Calculated properties

AlGeTe (space group P3m1, No. 156) by r²SCAN+rVV10 → atomic volume 27.5 A^3/atom
HgBe7Te8 (space group Pm, No. 6) by DFT-r2SCAN → net magnetic moment μ 0.00 Bohr magnetons per atom
(0001) Nb2S3 surface (space group P-31m, No. 162) by DFT-r2SCAN → surface energy σ 0.05 J m⁻²
PdTi11O24 (space group C222) by r²SCAN+U → net magnetic moment μ 0.00 Bohr magnetons per atom
CuAl (space group Pm-3m, No. 221) by DFT-r2SCAN → formation enthalpy -0.17 eV/atom; vs experimental value: CuAl (C2/m): formation enthalpy -9.5 kcal/mol (298 K)
CsPb26Se26Br (space group Fm-3m) by HSEsol → formation enthalpy -0.62 eV/atom
CaBAsO5 (space group C2/c, No. 15) by DD-RSH-CAM with spin-orbit coupling → calculated Eg^dir − Eg (DD-RSH-CAM) 0.01 eV
YNiSi (space group P63/mmc) by DFT-r2SCAN → net magnetic moment μ 0.00 Bohr magnetons per atom